Simulation summary

r2SCAN meta-GGA predicts that high quartz (SiO$_{2}$) (+2% uniaxial strain along [0001], other dimensions held) has a computed VBM–CBM gap of 6.17 eV. In experiments on unstrained SiO2 (phase not stated), the band gap is 9.0 eV (300 K).